## Ru(0001)-p(2×2)-O (θ = 1/4, hcp sites), surface Ru atom (bonded to 9 Ru, and to Br of the adsorbate; 1.2 Å below the adsorbate-free surface's top heavy atom) beside reacted Br2 (split into 2 × Br (on Ru)), adsorbate coverage of 0.99 per nm²
r2SCAN on r2SCAN+rVV10 geometries results
remark: other products may be lower
Bader charge on Ru in the ground state: 0.08 e
Q_Bader of Ru (final state, incl. core-hole charge): -0.22 e